compound & symmetry & theory & remark & bulk modulus B [GPa] & expt. \\
\hline
Hg$_{2}$P$_{4}$SiSn & #82 & PET-OMAD-S+D3(BJ) (machine-learned potential) & - & 80 & - \\
ZrTa$_{3}$C$_{4}$ (zirconium tantalum carbide) & #12 & PET-OMAD-S (machine-learned potential) & - & 284 & - \\
Re2SiGe & P21 & GGA-PBEsol & - & 250 & - \\
SrAg$_{4}$Ge$_{3}$ (strontium silver germanide) & #123 & HSE06 hybrid DFT & - & 69 & - \\
Cd$_{6}$S$_{4}$SeTe & #8 & Stillinger-Weber (force field) & - & 56 & - \\
CrF$_{2}$O & #123 & MACE-MPA-0 (machine-learned potential) & not the ground state & 80 & - \\
As$_{2}$Ga$_{6}$InSb$_{5}$ & #160 & MACE-MPA-0 (machine-learned potential) & - & 49 & - \\
IrCu2Al4 & Cmmm & PET-OMAD-S (machine-learned potential) & - & 134 & - \\
MgAu2Ga & Fm-3m & HSE06 hybrid DFT & - & 95 & - \\
Al$_{3}$CoCu$_{2}$LiNbSc & #6 & GGA-PBEsol & - & 108 & - \\
Cd$_{2}$SiO$_{4}$ (cadmium orthosilicate) & #139 & r2SCAN meta-GGA & - & 203 & Cd2SiO4 (thenardite structure, Fddd): bulk modulus 119.5 GPa (high-pressure structure refinement) \\
AlGa$_{2}$PSb$_{2}$ & #44 & GGA-PBEsol & - & 62 & - \\